First-principles data

Hg7MgS2Te6 (space group Pm) was studied in DFT-PBEsol (remark: doubtful: the cell and its end members may not have kept one structure), where its mixing energy relative to Mg4STe3 and Hg4STe3 in the R3m structure equals -22.87 meV per atom.